CdBe3Te4 in Pmm2, #25
functional: r2SCAN
formation energy from the elements: -0.45 eV/atom

CaYPd4Mg2 in P-6m2, #187
functional: r2SCAN
formation energy from the elements: -0.74 eV/atom

Na2Ga2Se3Te in C2
functional: optB88-vdW
remark: doubtful: it includes the strain energy of another functional's geometry
formation energy from the elements: -0.80 eV/atom

CaFe2Al3 in P4/mmm, #123
functional: TM
formation energy from the elements: -0.17 eV/atom

TiMoS4 in R3m, #160
functional: r²SCAN+rVV10
remark: doubtful: it includes the strain energy of another functional's geometry
formation energy from the elements: -1.22 eV/atom

Ti3MoAl2 in P-3m1
functional: rev-vdW-DF2
remark: doubtful: it includes the strain energy of another functional's geometry
formation energy from the elements: -0.38 eV/atom

ZrTaAg in P4/nmm
functional: SG4
formation energy from the elements: -0.07 eV/atom

Mo2Al in P-3m1, #164
functional: MS2
formation energy from the elements: -0.16 eV/atom

TiNbMoAl in P4mm, #99
functional: TM
formation energy from the elements: -0.29 eV/atom

InB2NSb2 in Cm, #8
functional: revTPSS
remark: doubtful: it includes the strain energy of another functional's geometry
formation energy from the elements: 0.22 eV/atom

WMnFeAl in F-43m, #216
functional: optB88-vdW
formation energy from the elements: -0.30 eV/atom

Zn3PdAg in C2/c, #15
functional: r²SCAN+rVV10
formation energy from the elements: -0.24 eV/atom

AlPd2Cu in Fm-3m, #225
functional: PBEsol
formation energy from the elements: -0.63 eV/atom

SnO2 in Pnma, #62
functional: r2SCAN
formation energy from the elements: -1.70 eV/atom
experimental value: SnO2 (tetragonal, P42/mnm): formation enthalpy = -577.6 kJ/mol (298.15 K)

CoNi7 in Fm-3m, #225
functional: PET-OMat-S (machine-learned potential)
formation energy from the elements: 0.01 eV/atom

LiGaC in F-43m, #216
functional: PBEsol
formation energy from the elements: 0.10 eV/atom

YPt2In in Fm-3m, #225
functional: SCAN
remark: doubtful: it includes the strain energy of another functional's geometry
formation energy from the elements: -1.06 eV/atom

Ca6Sn2NF in Fm-3m, #225
functional: HSE06
formation energy from the elements: -1.32 eV/atom

Li3Nb3Fe2OsSn3 in Imm2, #44
functional: LAK
formation energy from the elements: -0.09 eV/atom

CmPd2 in Fd-3m, #227
functional: optB86b-vdW
remark: not the ground state; doubtful: it includes the strain energy of another functional's geometry
formation energy from the elements: -0.78 eV/atom

TlGeP in P3m1, #156
functional: PET-MAD-S 1.6 (machine-learned potential)
formation energy from the elements: 0.11 eV/atom

ZrMoSi4C6 in Pmm2, #25
functional: r2SCAN
formation energy from the elements: -0.10 eV/atom

Sc3Cu4Si2 in P-62m, #189
functional: r2SCAN
formation energy from the elements: -0.56 eV/atom

LaAuSb in P63mc
functional: LDA
formation energy from the elements: -0.93 eV/atom

cubic antiperovskite Ba3SnO
functional: LDA
formation energy from the elements: -1.57 eV/atom

Mg4Cu4As3P in I4mm
functional: PET-OMAD-S (machine-learned potential)
formation energy from the elements: -0.39 eV/atom

K2NiF4-type Rb2ZnF4 in I4/mmm, #139
functional: r2SCAN
formation energy from the elements: -2.86 eV/atom

ordered Ti0.5Zr0.5NbSi in I4mm, #107
functional: r2SCAN
formation energy from the elements: -0.69 eV/atom

NbRhCo4 in F-43m, #216
functional: r2SCAN
formation energy from the elements: -0.17 eV/atom

Sn2GaO in R3m
functional: MACE-MPA-0 (machine-learned potential)
formation energy from the elements: -0.49 eV/atom

Ti5Mo4Al in P4/mmm, #123
functional: LDA
remark: doubtful: it includes the strain energy of another functional's geometry
formation energy from the elements: -0.15 eV/atom

LaScCu2 in Fm-3m, #225
functional: LDA
formation energy from the elements: -0.09 eV/atom